Simulation summary

Formula	Symmetry	System	Functional	Calculated Eg (direct) [eV]	expt.
monoclinic BiAlTe₃(110) surface	P2₁/m, #11	t_film = 11.1 Å	DFT-PBEsol	1.204	-
RbIF	-	thin (101)-oriented layer, ~8 Å thick, indexed on the ordered crystal's axes	DFT-HSE06	2.649	-
AgSeO3	P-1	sheet, 1 layer	HSE06+D3(BJ)	1.482	-
KTlSe3	Cmc21	-	HISS+SOC	1.419	-
trigonal CsHgInCl₆(11-20) surface	P312, #149	t_film = 10.1 Å	DFT-HSE06	4.307	-
trigonal Pb₄Cd₂Se₅Te(10-10) surface	P-3m1, #164	t_film = 3.7 Å	DFT-HSE06	1.683	-
Ca4InSb	P4/mmm	(101) surface, 8.6 Å film	DFT-r2SCAN	0.331	-
BaNCOI	Pnma	-	DFT-PBEsol	4.496	-
monoclinic HfZr₂TiS₈	P2, #3	-	HSE06+D3	1.637	-
monoclinic Mg₂BN₂Br	C2/c, #15	-	HSE12s	5.213	-
monoclinic Hf₂PtS₃Se₃	Cm, #8	-	rVV10	0.935	-
RaAs2O6	P-31m	-	DFT-HSE06	5.581	-
rhombohedral La₂ZnPtO₆	R-3, #148	-	HISS+SOC	4.488	-
monoclinic SrV₂O₆(010) surface	C2/m, #12	t_film = 3.6 Å	DFT-HSE06	3.940	-
orthorhombic Sc₂Se₃(001) surface	Fddd, #70	t_film = 5.7 Å	N12	1.124	bulk Sc2Se3 (Fddd): band gap = 2.13 eV
orthorhombic YLuS₃(110) surface	Cmcm, #63	t_film = 7.1 Å	DFT-HSE06	2.817	-
KO	Cmce	(110) surface, 7.2 Å film	SCAN+rVV10	1.705	-
tetragonal SrHN(110) surface	I4mm, #107	t_film = 10.6 Å	HISS	2.315	-
Hf3PtS8	P2/m	sheet, 2 layers	r2SCAN+D3(BJ)	1.623	-
cubic Ra₂CaWO₆(110) surface	Fm-3m, #225	t_film = 12.0 Å	DFT-HSE06	3.772	-
GaO	Immm	-	HISS	3.771	-
tetragonal MgCd₄O₅(110) surface	I4/mmm, #139	t_film = 9.3 Å	HSE03	1.443	-
BaPdS2	-	(110) film, about 11 Å thick, with Ca for the outermost Ba	DFT-r2SCAN	0.689	-
monoclinic NaSO₂(001) surface	P2/c, #13	t_film = 5.8 Å	DFT-HSE06	3.804	-